First-principles data

Crystal & System & Functional & Remark & e²qQ/h for ¹²¹Sb [MHz] \\
\hline
w-aluminum nitride & antimony dopant on a nitrogen site, charge -1, spin 1/2, about Cs symmetry, nucleus: Sb with 4 Al at 2.36 to 2.41 Å, part of the defect, 2.41 Å from the atom with the most spin & r2SCAN on HSE06 geometries & the sign means little, as η is near 1 & -63.5 \\